{"formula": "Ag2AlGaS2Te2", "sg": "P1, #1", "xc": "BEEF-vdW", "volume [Å³/atom]": 27.0}
{"formula": "rock salt PbSe", "case": "+1% (110) biaxial strain", "xc": "vdW-DF-cx", "remark": "without LO-TO splitting", "highest zone-center phonon [cm-1]": 62, "lab value": "unstrained PbSe (NaCl type, Fm-3m): zone-centre TO phonon 44 cm⁻¹ (77 K)"}
{"formula": "In3Ga2Al2P7", "sg": "R3m, #160", "xc": "MS-PBEl", "hole mass (harmonic mean over directions) [m_e]": 0.260}
{"formula": "MgRh5", "sg": "R32, #155", "case": "(0001) in-plane biaxial strain of +2.4%, no out-of-plane cell relaxation", "xc": "PET-OMat-S (machine-learned potential)", "remark": "without LO-TO splitting", "highest zone-center phonon [cm-1]": 301}
{"formula": "Al5P4Sb", "sg": "I-4, #82", "xc": "GFN1-xTB (tight binding)", "shear modulus (Hill average) [GPa]": 33.92, "Young's modulus (Hill average) [GPa]": 87.32, "elastic constant C11 [GPa]": 106.6, "elastic constant C12 [GPa]": 45.56, "elastic constant C13 [GPa]": 53.13, "elastic constant C33 [GPa]": 98.43}
{"formula": "Ti6NiAs2", "sg": "P-62m", "xc": "HSE06", "calculated band gap [eV]": 0.00}
{"formula": "BaPt4Au", "sg": "P-6m2, #187", "xc": "HSE06", "calculated band gap [eV]": 0.00}
{"formula": "Au2RuBr6", "sg": "R-3, #148", "case": "with the lattice vectors of Ag2RuBr6", "xc": "r2SCAN+rVV10", "remark": "without LO-TO splitting", "highest zone-center phonon [cm-1]": 226}
{"formula": "TiPtCu4", "sg": "F-43m", "xc": "PET-MAD-S 1.6 (machine-learned potential)", "remark": "without LO-TO splitting", "highest zone-center phonon [cm-1]": 380}
{"formula": "YScCO", "sg": "P63mc", "xc": "HSE06", "calculated band gap [eV]": 2.16}
{"formula": "La2MnSn", "sg": "R3m, #160", "xc": "PBEsol", "remark": "not the ground state", "volume [Å³/atom]": 25.7}
{"formula": "MnNi2SnN", "sg": "P4/mmm, #123", "xc": "SevenNet-l3i5 (machine-learned potential)", "remark": "doubtful: the cell and its end members may not have kept one structure", "energy of mixing from Mn3SnN and Ni3SnN in the Pm-3m structure [meV/atom]": -39.15}